Calculated properties

According to SevenNet-l3i5 (machine-learned potential), the (100) surface of BaPd2Al [Pmmn] (6.5 Å film) has a surface energy of 0.65 J/m².

According to SevenNet-l3i5 (machine-learned potential), the wolframite-type GaTaO4(001) surface (9.9 Å thin film) has a surface energy of 1.27 J/m².

At the sX-LDA level, the In2GeS(110) surface [I-42d, tetragonal] (4.2 Å thin film) (remark: doubtful: it includes the strain energy of another functional's geometry) shows a surface energy of 0.44 J/m².

At the MACE-MPA-0 (machine-learned potential) level, the (001) surface of tetragonal YNbO4 [I41/a] (5.4 Å film) shows a surface energy of 0.70 J/m².

According to DFT-PBEsol, the (001) surface of Cs2AgCl [Cmcm] (19.5 Å film) has a surface energy of 0.19 J/m².

At the DFT-r2SCAN level, the TlMnAsI6(11-20) surface [P312, trigonal] (14.6 Å thin film) (remark: doubtful: it includes the strain energy of another functional's geometry) shows a surface energy of 0.10 J/m².

According to DFT-HSE06, the (100) face of nickel gallium antimonide Ni5Ga2Sb [I4/mmm, tetragonal] (9.3 Å thin film) (remark: doubtful: it includes the strain energy of another functional's geometry) has a surface energy of 1.47 J/m².

According to DFT-PBEsol, the intermetallic Ag3ZnIn8(111) surface [Pm-3m, cubic] (7.5 Å thin film) has a surface energy of 0.62 J/m².

At the DFT-r2SCAN level, the CsCl-type NpAs(110) surface [Pm-3m, cubic] (14.6 Å thin film) (remark: doubtful: it includes the strain energy of another functional's geometry) shows a surface energy of 0.64 J/m².

At the DFT-r2SCAN level, the Sc3PTe(010) surface [P21/m, monoclinic] (7.8 Å thin film) shows a surface energy of 1.33 J/m².

At the DFT-r2SCAN level, the (11-20) surface of Mg2Pb3S3Se2 [R3m] (6.0 Å film) shows a surface energy of 0.57 J/m².

At the DFT-r2SCAN level, the intermetallic Fe2Pt2Ni5(001) surface [C2/m, monoclinic] (18.7 Å thin film) shows a surface energy of 1.71 J/m².

According to DFT-r2SCAN, the (100) surface of Cu8Al [I4/mmm] (7.6 Å film) has a surface energy of 1.77 J/m².

According to DFT-r2SCAN, the intermetallic TiV2Cr(110) surface [P4/mmm, tetragonal] (6.2 Å thin film) has a surface energy of 2.45 J/m².

According to r2SCAN+rVV10, the elpasolite K2NaCrF6(110) surface (5.8 Å thin film) (remark: doubtful: it includes the strain energy of another functional's geometry) has a surface energy of 0.59 J/m².

According to DFT (LDA), the Cs2MoOBr5(100) surface [I4mm, tetragonal] (11.2 Å thin film) (remark: doubtful: it includes the strain energy of another functional's geometry) has a surface energy of 0.15 J/m².